Calculations on a (110)-oriented surface of Mg4Pt2Ga3 [C2/m, monoclinic] (8.1 Å thick layer) with LDA yield a theoretical energy band gap of 0.0 eV.
With EAM (force field), we obtain for a (010)-oriented surface of Co4PdNi3 [C2/m, monoclinic] (6.3 Å thick layer) a specific surface energy of 2.0 J/m^2.
Calculations on substitutional Bi on the S site (site 1 of 3) in wurtzite-stannite Cu2ZnGeS4 (substituted fraction x = 1/16) with LDA (remark: doubtful: it includes the strain energy of another functional's geometry) yield a substitutional energy of 2.8 eV.
Calculations on Ag9Cu [C2/m, monoclinic] with HISS yield a mean density of states in a window of roughly ±0.2 eV centred on EF of 0.224 states/eV per atom.
Calculations on Al substituting for Ga (site 1 of 3) in Zr3Ga5 [Cmcm] (1 in 20) with r²SCAN yield a substitutional energy of 0.2 eV.
Calculations on a neutral Pt vacancy (site 3 of 3) in Sc2Pt8As [P4/mmm, tetragonal] (33-atom supercell, elemental reference states) with HSE06 (remark: doubtful: it includes the strain energy of another functional's geometry) yield a defect formation enthalpy ΔHf of 1.5 eV.
With GGA-PBEsol, we obtain for TaTi7N4 [Immm, orthorhombic] (near configuration) a mean density of states in a window of roughly ±0.4 eV centred on EF of 0.487 states/eV per atom.
With GGA-PBEsol, we obtain for a neutral Ru vacancy (11-fold site) in YRu6P4 [P-6m2] (33-atom cell) a mean density of states in a window of roughly ±0.4 eV centred on EF of 0.517 states/eV per atom.